Simulation summary

Within r2SCAN, Ni₂P₃V in Pmc2₁ is found to have an elastic stiffness constant C11 of 311 GPa, an elastic stiffness constant C12 of 106 GPa, an elastic stiffness constant C13 of 120 GPa, an elastic stiffness constant C22 of 274 GPa, an elastic stiffness constant C23 of 133 GPa and an elastic stiffness constant C33 of 270 GPa.
C13H9BF2N2S in Cc was studied in r2SCAN+rVV10, where its absolute value of eQV_zz/h at the sulfur nucleus equals 25.8 MHz and its highest-frequency S NQR line equals 13.1 MHz.
Within r2SCAN+U+rVV10, Cl₆CrNaSc in C2/c is found to have a magnetic moment of 0.4 Bohr magnetons per atom.
CaF₆NiTl₂ in Fm-3m was studied in r2SCAN+U, where its separation of the two highest valence bands in the VBM spin channel equals 0.01 eV.
Within r2SCAN, Al₃Co₄Ti in I4/mmm is found to have an unscreened intraband plasma energy of 3.90 eV, a minimum unscreened plasma energy over polarizations of 0.78 eV, an energy of the lowest-lying plasmon of 18.29 eV, an αs (opaque sample) of 50 %, a T_vis of a 10 nm film of 25 % and a spectral extent of optical hyperbolicity of 0.57 eV.
Within r2SCAN shifted to the HSE06 gap, Ca₄Cu₃P₅Zn₂ in P6₃/mmc is found to have a refractive index extrapolated to infinite wavelength of 3.15, an ion-clamped dielectric constant of 9.93, a refractive index at 589 nm of 3.78, a static electronic birefringence of 0.188, a birefringence value (Δn) at λ = 589 nm of 0.316 and a direct optical absorption onset E_onset at 1 μm⁻¹ of 2.28 eV.
Within r2SCAN, NaSr4Sb3O12 in P21/c is found to have an E above hull of 15 meV atom⁻¹, a cohesion energy of 4.87 eV per atom, a ρ of 5.78 g/cm^3 and a DFT+SOC formation energy of -2.364 eV per atom. In the lab, NaSr4Sb3O12 (cubic) shows a density of 5.52 g/cm³.
CdCsF₆Hg in C2/m was studied in r2SCAN, where its valence-band hole effective mass at an angle of 7° to the reciprocal axis c* equals 4.1 m_0, its hole eff. mass (b direction) equals 6.8 m_0 and its effective hole mass along a direction 7° from the a axis equals 11 m_0.
N₄PdTi₆ in Cmcm was studied in r2SCAN, where its Bader partial charge averaged over Pd sites equals -1.92 e, its Bader partial charge averaged over Ti sites equals 1.56 e and its Bader partial charge averaged over N sites equals -1.86 e.
InMoRh₆ in P4/mmm was studied in r2SCAN, where its worst-axis ρ0λ equals 17.9 ×10⁻¹⁶ Ω m².
GeLaRhSi₂ in I4mm was studied in r2SCAN, where its ⟨ε2^inter⟩ (800–2500 nm) equals 33.
Li₅Mn₆O₁₂ in P1 was studied in r2SCAN+U, where its calculated electronic band gap equals 1.5 eV.
MgNb₂Ni₉ in P4/mmm was studied in r2SCAN, where its PDOS(EF) of niobium 4d orbitals per eV per atom of Nb equals 0.45 and its PDOS(EF) of nickel 3d orbitals per eV per atom of Ni equals 0.12.
LiInThCl6 in P-31c was studied in r2SCAN+rVV10 shifted to the HSE06 gap, where its refractive index extrapolated to infinite wavelength equals 1.80, its ion-clamped dielectric constant equals 3.25, its refractive index at 589 nm equals 1.84, its static electronic birefringence equals 0.001, its birefringence value (Δn) at λ = 589 nm equals 0.003 and its νd equals 27.
Within r2SCAN, Ag₂S₄SrTi in I222 is found to have an elastic shear modulus of 13.6 GPa, a modulus of elasticity of 37.2 GPa, a Poisson's ratio (μ) of 0.37, a ρ of 4.35 g/cm^3, a bulk modulus (K) of 45.2 GPa and a universal anisotropic index of 0.29.
Within r2SCAN, MnRu₃Sc₄ in I4/mmm is found to have a Fermi-level density of states of 0.55 per eV per atom.
Pt₂Sn₂VY in Pmn2₁ was studied in r2SCAN, where its occupation n_5s per Sn atom equals 1.4, its centre of gravity of the occupied Sn 5s states with respect to the top of the valence band equals -7.61 eV, its occupation n_5p per Sn atom equals 3.0 and its centre of gravity of the occupied Sn 5p states with respect to the top of the valence band equals -2.73 eV.
AuPd₂Y₃ in Cmmm was studied in r2SCAN, where its R(450 nm) equals 31 %, its R(550 nm) equals 46 %, its R(633 nm) equals 55 % and its R(650 nm) equals 55 %.
Within r2SCAN, AgAu₃GaZn in P2₁/m is found to have a PDOS(EF) of silver 4d orbitals per eV per atom of Ag of 0.046, a PDOS(EF) of gold 5d orbitals per eV per atom of Au of 0.072, a PDOS(EF) of zinc 3d orbitals per eV per atom of Zn of 0.006, a PDOS(EF) of gallium 4s orbitals per eV per atom of Ga of 0.14 and a PDOS(EF) of gallium 4p orbitals per eV per atom of Ga of 0.38.
GeLa₄Se₃ in I4/mmm was studied in r2SCAN+rVV10, where its elastic shear modulus equals 40.2 GPa, its modulus of elasticity equals 101 GPa, its Poisson's ratio (μ) equals 0.26, its ρ equals 6.24 g/cm^3, its bulk modulus (K) equals 71.0 GPa and its universal anisotropic index equals 1.7.
Within r2SCAN, In₇IrO₈Ta in F-43m is found to have a zz component of the Ir electric-field-gradient tensor in its principal axis system of 0.00 ×10²¹ V/m² and a zz component of the Ta electric-field-gradient tensor in its principal axis system of 0.00 ×10²¹ V/m².
ordered Rb₀.₇₅Na₀.₂₅Pb in Cmcm was studied in r2SCAN, where its atomic volume equals 42 A^3/atom.
Within r2SCAN, Mn₄P₂Zr in P4₂/mnm is found to have an absolute value of eQV_zz/h at the manganese nucleus of 25.8 MHz, a highest-frequency Mn NQR line of 7.64 MHz, a zz component of the P electric-field-gradient tensor in its principal axis system of 1.77 ×10²¹ V/m² and an electric field gradient asymmetry η at the phosphorus nucleus of 0.28.
Ca2AgIn in P4/mmm was studied in r2SCAN, where its NN Ca–Ag separation equals 3.26 Å and its NN Ca–In separation equals 3.26 Å.
Within HSE06, C₂₀H₁₃N₃S in P-1 is found to have a calculated electronic band gap of 3.2 eV.
LiPuO2 in P21/c was studied in r2SCAN shifted to the HSE06 gap, where its calculated energy difference ΔE (absorption onset minus band gap) equals 0.26 eV, its direct optical absorption onset E_onset at 10 μm⁻¹ equals 2.71 eV, its direct absorption coefficient at 589 nm equals 0.00 per μm and its maximum theoretical PV efficiency for a 0.5-micrometer-thick absorber (direct absorption only) equals 11.8 %.
AgAu₆Ba₂Bi in C2/m was studied in r2SCAN, where its imaginary part of the interband dielectric function at 0.5 eV equals 41, its imaginary part of the interband dielectric function at 0.75 eV equals 29, its imaginary part of the interband dielectric function at 1 eV equals 25, its imaginary part of the interband dielectric function at 1.25 eV equals 29, its imaginary part of the interband dielectric function at 1.5 eV equals 27 and its imaginary part of the interband dielectric function at 2 eV equals 18.
MgPt₇Si₂ in I4/mmm was studied in r2SCAN (remark: metallic, and in good metals electrons carry most of the heat), where its K/G equals 2.90, its longitudinal sound velocity vL equals 4.48 km s⁻¹, its transverse wave speed cT equals 2.18 km s⁻¹, its mean sound velocity vm equals 2.45 km s⁻¹, its θ_Debye equals 293 K and its κ_min equals 0.80 W/m-K.
Within r2SCAN, Sr4InGa3 in Pmm2 is found to have an unscreened intraband plasma energy of 2.78 eV, a minimum unscreened plasma energy over polarizations of 1.25 eV, an energy of the lowest-lying plasmon of 10.43 eV, a plasmonic FOM (−Re ε/Im ε) at 633 nm of 0.10, an αs (opaque sample) of 51 % and a T_vis of a 10 nm film of 39 %.
MnSn₂ in Fddd was studied in r2SCAN, where its Bader partial charge averaged over Mn sites equals 0.27 e and its Bader partial charge averaged over Sn sites equals -0.14 e.
Within r2SCAN+rVV10, Bi₂SnTe₄ in Cmcm is found to have an occupation n_5s per Te atom of 1.8, a centre of gravity of the occupied Te 5s states with respect to the top of the valence band of -10.66 eV, an occupation n_5p per Te atom of 4.4 and a centre of gravity of the occupied Te 5p states with respect to the top of the valence band of -2.11 eV.
Within r2SCAN, Ca₂Na₃PaS₆ in C2/m is found to have an average atomic basin volume of sodium from Bader analysis of 9.5 Å3, an average atomic basin volume of calcium from Bader analysis of 13.2 Å3, an average atomic basin volume of protactinium from Bader analysis of 18.6 Å3 and an average atomic basin volume of sulfur from Bader analysis of 34.0 Å3.